Calculated properties

According to DFT-r2SCAN, Ba₂ZnNbO₆ (Fm3̄m) has a ratio of absorption cross-section to particle volume for a small sphere suspended in water at wavelengths of 400 to 700 nm of 2.1 μm²/μm³ and a ratio of absorption cross-section to particle volume for a small sphere suspended in water at wavelengths of 700 to 1350 nm of 28 μm²/μm³.

At the r²SCAN+rVV10 level, SrMgSb₂ (P4/nmm) shows a ratio of absorption cross-section to particle volume for a small sphere suspended in water at wavelengths of 400 to 700 nm of 8.8 μm²/μm³ and a ratio of absorption cross-section to particle volume for a small sphere suspended in water at wavelengths of 700 to 1350 nm of 15 μm²/μm³.

At the DFT-r2SCAN level, SrMgAu₂Al₂ (P3̄m1) shows a ratio of absorption cross-section to particle volume for a small sphere suspended in water at wavelengths of 400 to 700 nm of 18 μm²/μm³ and a ratio of absorption cross-section to particle volume for a small sphere suspended in water at wavelengths of 700 to 1350 nm of 3.4 μm²/μm³.

According to DFT-r2SCAN, ordered SrGa₀.₇₅Al₀.₂₅ (Pmm2) has a ratio of absorption cross-section to particle volume for a small sphere suspended in water at wavelengths of 400 to 700 nm of 23 μm²/μm³ and a ratio of absorption cross-section to particle volume for a small sphere suspended in water at wavelengths of 700 to 1350 nm of 8.1 μm²/μm³.

At the DFT-r2SCAN level, MgZrCu₂ (Fm3̄m) shows a ratio of absorption cross-section to particle volume for a small sphere suspended in water at wavelengths of 400 to 700 nm of 21 μm²/μm³ and a ratio of absorption cross-section to particle volume for a small sphere suspended in water at wavelengths of 700 to 1350 nm of 7.1 μm²/μm³.

According to DFT-r2SCAN, MoFe₅ (F4̄3m) has a ratio of absorption cross-section to particle volume for a small sphere suspended in water at wavelengths of 400 to 700 nm of 11 μm²/μm³ and a ratio of absorption cross-section to particle volume for a small sphere suspended in water at wavelengths of 700 to 1350 nm of 3.8 μm²/μm³.

According to DFT-r2SCAN, Fe3InSn5 (P6/mmm) has a ratio of absorption cross-section to particle volume for a small sphere suspended in water at wavelengths of 400 to 700 nm of 12 μm²/μm³ and a ratio of absorption cross-section to particle volume for a small sphere suspended in water at wavelengths of 700 to 1350 nm of 3.9 μm²/μm³.

At the DFT-r2SCAN level, Ti5SiSb2 (I4/mcm) shows a ratio of absorption cross-section to particle volume for a small sphere suspended in water at wavelengths of 400 to 700 nm of 16 μm²/μm³ and a ratio of absorption cross-section to particle volume for a small sphere suspended in water at wavelengths of 700 to 1350 nm of 6.2 μm²/μm³.

At the DFT-r2SCAN level, ordered BaGa₃.₅Al₀.₅ (P4̄m2) shows a ratio of absorption cross-section to particle volume for a small sphere suspended in water at wavelengths of 400 to 700 nm of 10 μm²/μm³ and a ratio of absorption cross-section to particle volume for a small sphere suspended in water at wavelengths of 700 to 1350 nm of 4.8 μm²/μm³.

According to DFT-r2SCAN, Cu2SnSeS2 (Cmc21) has a ratio of absorption cross-section to particle volume for a small sphere suspended in water at wavelengths of 400 to 700 nm of 11 μm²/μm³ and a ratio of absorption cross-section to particle volume for a small sphere suspended in water at wavelengths of 700 to 1350 nm of 3.9 μm²/μm³.

According to DFT-r2SCAN, YSi3 (Cmcm) has a ratio of absorption cross-section to particle volume for a small sphere suspended in water at wavelengths of 400 to 700 nm of 14 μm²/μm³ and a ratio of absorption cross-section to particle volume for a small sphere suspended in water at wavelengths of 700 to 1350 nm of 4.1 μm²/μm³.

According to DFT-r2SCAN, Cr₂C (Pnnm) has a ratio of absorption cross-section to particle volume for a small sphere suspended in water at wavelengths of 400 to 700 nm of 12 μm²/μm³ and a ratio of absorption cross-section to particle volume for a small sphere suspended in water at wavelengths of 700 to 1350 nm of 3.3 μm²/μm³.

At the DFT-r2SCAN level, LaAgZnGa₂ (I4̄m2) shows a ratio of absorption cross-section to particle volume for a small sphere suspended in water at wavelengths of 400 to 700 nm of 17 μm²/μm³ and a ratio of absorption cross-section to particle volume for a small sphere suspended in water at wavelengths of 700 to 1350 nm of 7.1 μm²/μm³.

At the DFT-r2SCAN level, YMg₅Rh₆ (Cmmm) shows a ratio of absorption cross-section to particle volume for a small sphere suspended in water at wavelengths of 400 to 700 nm of 23 μm²/μm³ and a ratio of absorption cross-section to particle volume for a small sphere suspended in water at wavelengths of 700 to 1350 nm of 6.4 μm²/μm³.

At the DFT-r2SCAN level, La5YGa6 (Cmmm) shows a ratio of absorption cross-section to particle volume for a small sphere suspended in water at wavelengths of 400 to 700 nm of 15 μm²/μm³ and a ratio of absorption cross-section to particle volume for a small sphere suspended in water at wavelengths of 700 to 1350 nm of 3.2 μm²/μm³.

At the DFT-r2SCAN level, Sc₂ZrZnN (P4/mmm) shows a ratio of absorption cross-section to particle volume for a small sphere suspended in water at wavelengths of 400 to 700 nm of 13 μm²/μm³ and a ratio of absorption cross-section to particle volume for a small sphere suspended in water at wavelengths of 700 to 1350 nm of 4.3 μm²/μm³.

At the DFT-r2SCAN level, Cr6MnFe (P4/mmm) shows a ratio of absorption cross-section to particle volume for a small sphere suspended in water at wavelengths of 400 to 700 nm of 8.1 μm²/μm³ and a ratio of absorption cross-section to particle volume for a small sphere suspended in water at wavelengths of 700 to 1350 nm of 3.1 μm²/μm³.

According to DFT-r2SCAN, LaScNi2Ge2 (P-3m1) has a ratio of absorption cross-section to particle volume for a small sphere suspended in water at wavelengths of 400 to 700 nm of 15 μm²/μm³ and a ratio of absorption cross-section to particle volume for a small sphere suspended in water at wavelengths of 700 to 1350 nm of 7.6 μm²/μm³.

At the DFT-r2SCAN level, CaLaZn₄ (F4̄3m) shows a ratio of absorption cross-section to particle volume for a small sphere suspended in water at wavelengths of 400 to 700 nm of 19 μm²/μm³ and a ratio of absorption cross-section to particle volume for a small sphere suspended in water at wavelengths of 700 to 1350 nm of 2.5 μm²/μm³.

At the DFT-r2SCAN level, RhAu₅Zn₈ (I4̄) shows a ratio of absorption cross-section to particle volume for a small sphere suspended in water at wavelengths of 400 to 700 nm of 13 μm²/μm³ and a ratio of absorption cross-section to particle volume for a small sphere suspended in water at wavelengths of 700 to 1350 nm of 2.4 μm²/μm³.

According to DFT-r2SCAN, Nb₁₂MoIn₃ (Pmmm) has a ratio of absorption cross-section to particle volume for a small sphere suspended in water at wavelengths of 400 to 700 nm of 12 μm²/μm³ and a ratio of absorption cross-section to particle volume for a small sphere suspended in water at wavelengths of 700 to 1350 nm of 3.5 μm²/μm³.

At the DFT-r2SCAN level, Cs₂Au₃H₆ (C2/m) shows a ratio of absorption cross-section to particle volume for a small sphere suspended in water at wavelengths of 400 to 700 nm of 7.0 μm²/μm³ and a ratio of absorption cross-section to particle volume for a small sphere suspended in water at wavelengths of 700 to 1350 nm of 9.9 μm²/μm³.

At the DFT-r2SCAN level, SrAgGa (P6₃/mmc) shows a ratio of absorption cross-section to particle volume for a small sphere suspended in water at wavelengths of 400 to 700 nm of 51 μm²/μm³ and a ratio of absorption cross-section to particle volume for a small sphere suspended in water at wavelengths of 700 to 1350 nm of 7.4 μm²/μm³.

At the DFT-r2SCAN level, YZnIn (Imm2) shows a ratio of absorption cross-section to particle volume for a small sphere suspended in water at wavelengths of 400 to 700 nm of 15 μm²/μm³ and a ratio of absorption cross-section to particle volume for a small sphere suspended in water at wavelengths of 700 to 1350 nm of 5.0 μm²/μm³.

At the DFT-r2SCAN level, W₂Ga₂Al₇ (C2/m) shows a ratio of absorption cross-section to particle volume for a small sphere suspended in water at wavelengths of 400 to 700 nm of 8.7 μm²/μm³ and a ratio of absorption cross-section to particle volume for a small sphere suspended in water at wavelengths of 700 to 1350 nm of 4.0 μm²/μm³.

At the DFT-r2SCAN level, Sc₂PtAl (Pmm2) shows a ratio of absorption cross-section to particle volume for a small sphere suspended in water at wavelengths of 400 to 700 nm of 17 μm²/μm³ and a ratio of absorption cross-section to particle volume for a small sphere suspended in water at wavelengths of 700 to 1350 nm of 6.9 μm²/μm³.

At the r²SCAN+rVV10 level, Ba₂Sc₂Bi₂P (I4/mmm) shows a ratio of absorption cross-section to particle volume for a small sphere suspended in water at wavelengths of 400 to 700 nm of 13 μm²/μm³ and a ratio of absorption cross-section to particle volume for a small sphere suspended in water at wavelengths of 700 to 1350 nm of 4.9 μm²/μm³.

According to DFT-r2SCAN, Hf₂RuIr (P4/mmm) has a ratio of absorption cross-section to particle volume for a small sphere suspended in water at wavelengths of 400 to 700 nm of 14 μm²/μm³ and a ratio of absorption cross-section to particle volume for a small sphere suspended in water at wavelengths of 700 to 1350 nm of 6.8 μm²/μm³.

According to DFT-r2SCAN, Ba2Au4InGa3 (P-4m2) has a ratio of absorption cross-section to particle volume for a small sphere suspended in water at wavelengths of 400 to 700 nm of 23 μm²/μm³ and a ratio of absorption cross-section to particle volume for a small sphere suspended in water at wavelengths of 700 to 1350 nm of 4.8 μm²/μm³.

At the DFT-r2SCAN level, Ca₃Pd₃Zn₂ (Cmcm) shows a ratio of absorption cross-section to particle volume for a small sphere suspended in water at wavelengths of 400 to 700 nm of 30 μm²/μm³ and a ratio of absorption cross-section to particle volume for a small sphere suspended in water at wavelengths of 700 to 1350 nm of 5.0 μm²/μm³.

According to DFT-r2SCAN, Ag7Ga (Fm-3m) has a ratio of absorption cross-section to particle volume for a small sphere suspended in water at wavelengths of 400 to 700 nm of 24 μm²/μm³ and a ratio of absorption cross-section to particle volume for a small sphere suspended in water at wavelengths of 700 to 1350 nm of 1.6 μm²/μm³.

At the DFT-r2SCAN level, Sc₈Ni₂Rh (C2/m) shows a ratio of absorption cross-section to particle volume for a small sphere suspended in water at wavelengths of 400 to 700 nm of 15 μm²/μm³ and a ratio of absorption cross-section to particle volume for a small sphere suspended in water at wavelengths of 700 to 1350 nm of 5.6 μm²/μm³.